{"formula": "the reaction Mo(C6H6)2(g) + 2 SiHCl3(g) + 2 H2(g) → MoSi2(s) + 2 C6H6(g) + 6 HCl(g)", "xc": "CCSD(T) with measured sublimation enthalpies and rev-vdW-DF2's formation energy of the solid", "reaction enthalpy at 298 K [eV]": 1.16}
{"formula": "rutile cell of 8 TiO₂ formula units with 1 Ti replaced with Al and 1 H inserted interstitially", "case": "coherent epitaxial (101) film on SnO₂, most stable of the arrangements tested, P1 structure, in the ideal rutile frame", "xc": "PBEsol on r²SCAN+rVV10 geometries", "remark": "this method missed its lab check; for one orientation of the dopants", "optical permittivity along a": 5.81, "optical permittivity along b": 5.73, "optical permittivity along c": 7.20}
{"formula": "hydroxylated α-Al₂O₃(0001) surface (15.3 bridging OH nm⁻²)", "case": "reaction O-H* + Ru(EtCp)(dmpd) → O-Ru(EtCp)* + Hdmpd (first ligand exchange; dmpd = 2,4-dimethylpentadienyl), 1.37 nm² supercell", "xc": "r²SCAN+rVV10", "remark": "this method missed its lab check on barriers; a higher saddle may lie on the way; a lower path may exist; the saddle covers only part of the step", "activation barrier (from the adsorbed state) [eV]": 2.97, "transition-state energy (relative to the separated reactants) [eV]": 1.92, "reverse barrier (from the adsorbed products) [eV]": 0.73}
{"formula": "amorphous In-Ga-Zn oxide (In:Ga:Zn = 2:1:2)", "case": "Ga atom (neighbours O at 1.85, 1.91, 1.94 and 1.96 Å; H at 1.69 Å; nearest metal Ga at 2.85 Å; 1.69 Å from the defect) at interstitial H (charge -1; as H on metal; nearest metals Ga at 1.7 Å, In at 1.9 Å, In at 3.0 Å, Ga at 3.0 Å and In at 3.2 Å)", "xc": "HSE06 on r²SCAN geometries", "remark": "such values missed their lab check; a learned potential made the glass; usually not the lowest form at this charge", "quadrupole coupling C_Q of ⁷¹Ga [MHz]": 10.3, "field-gradient asymmetry η": 0.10}
{"formula": "amorphous InGaZnO₄ cooled from the melt at 3 K/ps", "case": "Ga atom (neighbours O at 1.79, 1.80 and 1.85 Å; H at 1.68 Å; nearest metal Zn at 2.96 Å; 1.64 Å from the defect) at an O vacancy holding one H (charge +1; as H on metal; the missing O was bonded to 2 In, 1 Ga and 1 Zn; nearest metals Ga at 1.6 Å, Zn at 2.0 Å, In at 2.2 Å, In at 2.6 Å and Zn at 3.3 Å)", "xc": "HSE06 ΔSCF on r²SCAN geometries", "remark": "not checked against measurements; a learned potential made the glass; without the cell's charged background, about 0.2 eV higher per unit of positive charge", "core-level Ga 2p binding-energy shift (relative to its element's mean in the defect-free film) [eV]": 0.41}
{"formula": "amorphous SiO2 of low density", "case": "reaction Si-O + H2O → Si-OH + H-O of one molecule with one Si-O bond, at one 1.63 Å bond picked as typical, with the attacked Si bonded to 4 O, and the leaving O to 2 Si at an angle of 136° to the bond", "xc": "r²SCAN on r²SCAN+rVV10 geometries", "remark": "barely checked against measurements; the glass is a bond-switching model; probably about 0.2 eV too low, to judge by coupled cluster on molecules", "transition-state energy (relative to the free gas and the empty glass) [eV]": 1.46, "activation barrier (from the molecule's lowest state beside the bond) [eV]": 1.41}
{"formula": "Si(100)-(2×1):H with one H per dimer atom", "case": "reaction Si-H* + SiH3Cl → Si-SiH2Cl* + H2, surface cell area 1.18 nm²", "xc": "rev-vdW-DF2//r²SCAN+rVV10", "remark": "r2SCAN+rVV10 missed its lab check on barriers", "activation barrier (from the adsorbed state) [eV]": 1.99, "transition-state energy (relative to the separated reactants) [eV]": 1.73}
{"formula": "zinc-blende CdS", "case": "W-for-Cd substitution", "xc": "r²SCAN with HSE06 band edges", "remark": "spin-orbit coupling matters here, and is left out; less sure for a partly filled d or f shell; a charge may not be stable; an unsure finite-size correction", "transition level above valence band (+4/+3) [eV]": 0.11, "transition level below conduction band (+4/+3) [eV]": 2.00}
{"formula": "supported W_4 cluster on bare m-HfO₂(1̄11)", "case": "lowest-energy 2D structure, lying flat", "xc": "r²SCAN+rVV10", "shortest W-W distance within the cluster [Å]": 2.33, "shortest distance to a surface O atom [Å]": 2.02, "net Bader charge on the cluster [e]": 0.67, "net Hirshfeld spin moment on the cluster [μB]": 1.8, "adhesion energy against the free cluster frozen in this shape (positive if bound) [eV]": 7.76}
{"formula": "Ru(0001), with a quarter layer of O in hcp hollows (2×2)", "case": "N atom (bonded to H, C and N; donating an H bond to O) of intact adsorbed 1,2,4-triazole, coverage 0.99 per nm²", "xc": "r²SCAN ΔSCF on r²SCAN+rVV10 geometries", "remark": "its lab check passed, but had no case like this", "core-level N 1s binding energy (from the Fermi level, calibrated to one measured line) [eV]": 400.83}
{"formula": "oxygen vacancy near the interface of silicon (001) with Si₄O₅N₂", "case": "4.8 Å from interface 2 in a-Si₄O₅N₂, coordinated by 2 Si", "xc": "HSE", "remark": "one site in one model", "net spin moment (charge state +2) [μB]": 0.00, "shortest distance across the vacancy, Si-Si (charge state +2) [Å]": 5.08}
{"formula": "the reaction Ru(Me-amd)2* → Ru(Me-amd)* + Me-amd* on Al-terminated RuAl(100)", "case": "Me-amd: N,N'-dimethylacetamidinate", "xc": "harmonic transition-state theory on rev-vdW-DF2", "remark": "this method missed its lab check on barriers; the saddle has no imaginary mode on a rigid slab; the saddle is mainly another motion than the bond's breaking", "log10 of the forward rate constant in s⁻¹ (200 °C)": 0.6, "log10 of the forward rate constant in s⁻¹ (300 °C)": 3.2, "log10 of the forward rate constant in s⁻¹ (400 °C)": 4.9, "log10 of the backward rate constant in s⁻¹ (300 °C, per site at unit coverages)": 1.4}